First-principles data

PET-OMat-S (machine-learned potential) run on Sn3GeSe4 [R3m] finished: incompressibility = 35 GPa